Computed values

Formula & Symmetry & Case & Theory & Remark & Result \\
\hline
rhombohedral SrCaNI & R3m & - & PBEsol & - & directionally averaged long-wavelength refractive index 2.408; double refraction (n$_{e}$ − n$_{o}$) -0.005 \\
triclinic tungsten thiotetrachloride (WSCl$_{4}$) & P$\bar{1}$ & at a pressure of 2 GPa & r2SCAN+D3(BJ) & without LO-TO splitting & maximum zone-center phonon frequency (no LO-TO splitting) 575 cm⁻¹ \\
monoclinic magnesium metavanadate (MgV$_{2}$O$_{6}$) & C2/m & (010) in-plane biaxial strain of -1.6% & HSE06 & - & computed lowest direct band-gap energy E$_{dir}$ 4.435 eV \\
tetragonal NiCu$_{2}$ & I4/mmm & constrained to the NiAu$_{2}$ lattice & PBEsol & doubtful: the average over energy may be far from the value at the Fermi level itself, and can even change the other way & DOS near E$_{F}$ (about ±0.2 eV) 1.007 states/eV per atom; average electron speed at the Fermi level 2.946 10⁵ m/s \\